Calculated properties

Q: What does r²SCAN+rVV10 give for Cs2OsOCl5 [I4mm]?
A: The AFM ordering temperature (T_N) is 15 K, the T_MFA is 36 K, the Curie–Weiss temperature is -45 K, the bandwidth of the spin-wave dispersion is 7.0 meV and the maximum magnon velocity is 5.2 km/s.